Q: What does DFT-r2SCAN give for MgCaPH (R-3m)?
A: The effective mass of electrons is 0.51 m₀.

Task: estimate the DFT-r2SCAN result for Cd₃NiO₄ (Pmmm) (remark: doubtful: the gap is so narrow that the bands may be inverted).
Answer: effective mass of electrons 0.18 m₀

Task: estimate the DFT-PBEsol result for Cs5F4I (C2/m).
Answer: effective mass of electrons 0.44 m₀

Task: estimate the DFT (LDA) result for Ge₄S₅O₃ (P1).
Answer: effective mass of electrons 0.63 m₀

Task: estimate the DFT-HSE06 result for HfNa₂Cl₄Br₂ (I4/m) (remark: doubtful).
Answer: effective mass of electrons 3.18 m₀

Task: estimate the TASK result for AlPS₄ (I-4).
Answer: effective mass of electrons 0.88 m₀

Q: What does r²SCAN+rVV10+SOC give for InTlCaCl₄ (Cm) (remark: doubtful)?
A: The effective mass of electrons is 0.57 m₀.

Task: estimate the DFT-r2SCAN result for HfLiNO (P-6m2).
Answer: effective mass of electrons 0.56 m₀

Q: What does DFT-r2SCAN give for Na3LiCl3Br (P4/mmm)?
A: The effective mass of electrons is 0.40 m₀.

Q: What does DFT-r2SCAN give for ZrSi₂C₃ (Imm2)?
A: The effective mass of electrons is 0.34 m₀.

Q: What does DFT-r2SCAN give for AuScS₂ (R3m)?
A: The effective mass of electrons is 0.44 m₀.

Q: What does DFT-r2SCAN give for Nb₂Mg₂Se₇ (C2/m)?
A: The effective mass of electrons is 0.35 m₀.

Q: What does DFT (LDA) give for Cd₄MgSeTe₄ (Imm2)?
A: The effective mass of electrons is 0.07 m₀.

Task: estimate the AK13 result for KAgAlGaS4 (I-4).
Answer: effective mass of electrons 0.45 m₀

Task: estimate the GLLB-SC result for ordered SrS₀.₇₅Se₀.₂₅ (Pm-3m).
Answer: effective mass of electrons 0.45 m₀

Q: What does DFT-PBEsol give for AuCs₅O₂Te (P4/mmm) (remark: doubtful)?
A: The effective mass of electrons is 0.56 m₀.